First-principles data

compound & space group & system & theory & theoretical max. energy gap near E$_F$ [eV] & theoretical gap between the highest occupied and lowest unoccupied levels [eV] \\
\hline
Te$_2$O$_3$F$_2$ & P$\bar{1}$, #2 & Se on the O site (Se$_{O}$) (site 3 of 3), 1 in 12 & r²SCAN+D4 & 2.957 & 2.957 \\